With PBEsol+DMFT at 600 K with no U on the anions, paramagnetic, at long wavelengths, we obtain for wolframite NiWO4 (double counting: following, bands: pbesol, kelvin: 600, wavelength: 633) a n(ω→0) from DMFT of 2.446.
Calculations on lithium neodymium osmium oxide (LiNd2OsO6) (P21/c) with r²SCAN+DMFT at 600 K with no U on the anions, paramagnetic, at long wavelengths yield a n(ω→0) from DMFT of 2.54.
With r²SCAN+DMFT at 600 K with no U on the anions, paramagnetic, at long wavelengths, we obtain for manganese vanadium oxide (MnVO4) (C2/c) (double counting: following, bands: r2scan, kelvin: 600, wavelength: 633) a n(ω→0) from DMFT of 2.33.
With PBEsol+DMFT at 600 K with U = 4 eV and no U on the anions, paramagnetic, at long wavelengths, we obtain for cubic spinel CoFe2O4 (u: 4.0, double counting: following, bands: pbesol, kelvin: 600, wavelength: 633) a n(ω→0) from DMFT of 2.246. Experiment gives CoFe2O4 (Fd-3m) a refractive index of 2.48 (at 589 nm).
Calculations on strontium vanadium oxide (SrV4O9) (P4/n) with r²SCAN+DMFT at 600 K with no U on the anions, paramagnetic, at long wavelengths yield a n(ω→0) from DMFT of 2.12.
With r²SCAN+DMFT at 600 K with no U on the anions, paramagnetic, at long wavelengths, we obtain for MgVO3 (Cmcm) a n(ω→0) from DMFT of 1.90.
With r²SCAN+DMFT at 600 K with no U on the anions, paramagnetic, at long wavelengths, we obtain for Ni3O(OH)4 (P-3m1) a n(ω→0) from DMFT of 1.77.
With r²SCAN+DMFT at 600 K with no U on the anions and a fixed double counting, paramagnetic, at long wavelengths, we obtain for Li3V2(HPO4)2(PO4)2 (P1) (double counting: fixed, bands: r2scan, kelvin: 600, wavelength: 633) a n(ω→0) from DMFT of 1.957.